1. AlN(10-10) with all Al on-top sites singly occupied by OH and all N on-top sites by H, band of the torsion of OH bonded to Al (one mode per cell) at the reacting site after the step O-H* + SiMe3(NMe2) → O-SiMe3* + HNMe2, lateral cell size 0.9 nm²: r²SCAN+rVV10 (remark: not checked against measurements; the product may have lower forms; less sure, as it couples to atoms that were held) out-of-plane IR intensity per cell 8.1 km/mol
2. amorphous ternary oxide containing indium and zinc in a mole ratio of 5 to 1, O atom (bonded to 4 In; to 3 In without the defect; 3.18 Å from the defect) at an O vacancy (charge +2; the missing O was bonded to 3 In; nearest metals In at 1.9 Å, In at 2.1 Å, In at 3.0 Å, In at 3.6 Å and In at 3.7 Å): HSE06 on r²SCAN geometries (remark: such values missed their lab check; a learned potential made the glass; includes a lasting rearrangement of the glass) ¹⁷O C_Q 2.79 MHz
3. O vacancy near the interface of SiO2 on polar Al0.25Ga0.75N surfaces, 5.6 Å inside a-SiO2, from interface 1, the metal face (0001) of Al0.25Ga0.75N against SiO2, at a 2-fold Si-coordinated site: r²SCAN (remark: one site in one model; not converged with the cell's size; the same calculation in HSE06 missed its lab check) U_eff = E(q+1) + E(q−1) − 2E(q) at q = +1 0.14 eV
4. amorphous SiO2 with 4.1 × 10¹⁴ OH groups/cm², reaction (O)2Si(SiCl3)Cl* + H2O → (O)2Si(SiCl3)(OH)* + HCl (co-reactant's ligand exchange; following O-H* + Si2Cl6 → O-Si(SiCl3)Cl2* + HCl and then O-H* + O-Si(SiCl3)Cl2* → (O)2Si(SiCl3)Cl* + HCl; the grafted Si is bonded to two O of the surface; SiCl3 = trichlorosilyl), periodic cell with a 1.45 nm² cross section: HSE06-D3(BJ)//r²SCAN+rVV10 (remark: one patch of a glass that a learned potential made) vacuum-referenced LUMO level of the slab after the step and desorption of any gaseous product -1.95 eV
5. hydroxylated anatase TiO2(001), with 4.7 terminal OH per nm², Ti atom (in C4H13N2OTi; bonded to O and 2 N, and to O of the surface) of the adsorbed product of the step O-Ti(NMe2)3* + OH → O-Ti(NMe2)2(OH)* + NMe2 (earlier: Ti(NMe2)4 binds at O-H and loses NMe2 as HNMe2), coverage 0.78 per nm²: r²SCAN ΔSCF on r²SCAN+rVV10 geometries (remark: its lab check passed, but had no case like this; the real surface's full reconstruction is left out; its calibration, in a metal, may not carry over; the product may have lower forms; less sure for a transition metal in a compound) Ti 2p3/2 binding energy (referenced to the vacuum level of the adsorbate-free surface, calibrated to one measured line) 461.46 eV
6. H interstitial near the interface between Al2O3 and In-terminated InAs(001), 7.1 Å into the InAs from interface 1, the upper cation-terminated (001) face of InAs against Al2O3, bonded to 1 As at charge +1, bonded to 1 In at charge -1: TASK (remark: one site in one model; its depth differs with its charge; the same calculation in HSE06 missed its lab check) U_eff = E(q+1) + E(q−1) − 2E(q) at q = 0 -1.06 eV
7. 3R-MoS2, substitutional Zr on the Mo site, each chemical potential set to the energy per atom of the pure element: HSE06 (remark: a hybrid suits this metal reservoir poorly; not checked against measurements) formation energy at the VBM for charge state -2 0.00 eV
8. amorphous indium gallium zinc oxide with an atomic ratio of In:Ga:Zn = 2:3:1, O atom (bonded to 1 In and 2 Ga; 2.91 Å from the defect) at an O vacancy holding two H (charge 0; as two H on metals; the missing O was bonded to 2 In and 2 Ga; nearest metals Ga at 2.2 Å, In at 2.3 Å, In at 2.4 Å, Ga at 2.5 Å and In at 3.4 Å): r²SCAN (remark: not checked against measurements; a learned potential made the glass; with the core hole its sign may differ) initial-state O 1s core-level shift (CLS) from the mean O binding energy in the defect-free film 0.25 eV, initial-state O 1s core-level shift (CLS) from the same atom's binding energy in the pristine structure 0.07 eV
9. formation of RhH(CH3O)Cl(PF3) from RhCl(PF3) and CH3OH by gas-phase oxidative addition: CCSD(T)//ωB97X-D3(BJ) (remark: the same calculation in ωB97M-V missed its lab check on activation energies; its basis overbinds saddles with such heavy atoms, so the barrier is probably too low) Δ‡H at 298 K (singlet PES, referenced to separated reactants) -12.9 kJ mol⁻¹
10. 5-layer MoSe2 slab with layer sequence AbA, CaC, BcB, CaC, AbA, listed from the bottom, stacking notation starts at the bottom, capitals mark anions: r²SCAN+rVV10 van der Waals gap between the facing atomic planes of layers 1 and 2 from the bottom 3.250 angstrom, van der Waals gap between the facing atomic planes of layers 2 and 3 from the bottom 3.245 angstrom, van der Waals gap between the facing atomic planes of layers 3 and 4 from the bottom 3.245 angstrom, van der Waals gap between the facing atomic planes of layers 4 and 5 from the bottom 3.250 angstrom
11. beta-Ga2O3 (space group C2/m), Pd on Ga's site, charge 0, spin 1/2, on the Ga site with 6 O at a mean 2.00 Å, about C1 symmetry, nucleus: O with 3 Ga at 1.88 to 2.10 Å and 1 Pd at 2.06 Å, 2.06 Å from the atom with the most spin: r²SCAN on HSE06 geometries nuclear quadrupole coupling constant of ¹⁷O -2.87 MHz, net spin within the atom's Voronoi cell 0.023 electrons
12. bare (-111)-oriented monoclinic ZrO2 surface, ordered monolayer of the carboxylic acid C7H5F9O2 (R-COOH → RCOO* + H*, R = 1H,1H,2H,2H-perfluorohexyl, H* on a surface anion): r²SCAN+rVV10 on rev-vdW-DF2 geometries (remark: this kind of calculation missed its lab check) surface coverage giving the lowest energy per molecule, out of 2.25 and 3.38 2.25 molecules/nm²